Simulation summary

monoclinic zirconia in P2₁/c, No. 14, (010) surface, 10.5-Å-thick slab by HSE06@PBE → IP 4.9 eV
1T-HfS2 in P-3m1, sheet, 1 layer by PBE+D3(BJ) → IP 6.3 eV
Ag2CO3 in P21/m, (001) surface, 14.8 Å film by DFT (LDA) → IP 6.4 eV
GeSi₃C₃Sn in P3m1, No. 156, (112̄0) surface, 8.5-Å-thick slab by DFT-PBE → IP 4.4 eV
wurtzite gallium arsenide, (101̄0) surface, 3.5-Å-thick slab by DFT-PBEsol → IP 5.3 eV; vs measured: GaAs (F-43m): ionisation energy 5.5 eV (photoemission threshold)
SnMgO₂ in P2₁/m, No. 11, (010) surface, 3.5-Å-thick slab by AM05 → IP 4.4 eV
WSSe in Cm, No. 8, 2D form, thickness 1 layer by r²SCAN+rVV10 → IP 5.6 eV
ordered Sc₀.₇₅Al₀.₂₅N in C2/m, No. 12, (010) surface, 4.6-Å-thick slab by DFT (LDA) → IP 3.9 eV
BC₂N in P222₁, No. 17, (110) surface, 5.1-Å-thick slab by MS2 → IP 5.8 eV
Sc4InN5 in I4/mmm, (110) surface, 4.5 Å film by DFT-PBEsol → IP 3.7 eV
ordered Sc₀.₅Al₀.₅N in R3̄m, No. 166, (112̄0) surface, 9.1-Å-thick slab by rSCAN → IP 4.0 eV
magnesium metasilicate (MgSiO₃) in C2/m, No. 12, (100) surface, 18.5-Å-thick slab by PBE+D3(BJ) → IP 7.7 eV